Simulation summary

r²SCAN predicts that the recoil ejection of F from the surface of (111) face of silicon with one fluorine atom bonded to each outermost atom (kick along the outward normal to the F atom, which has 1 F-Si bond to the surface and is outermost, 1.15 nm² cell at 0 K) (remark: Bader's method divides the host's own bonds unreliably) has a mean Bader charge of the Si bonded to it (before the kick) of 0.78 e.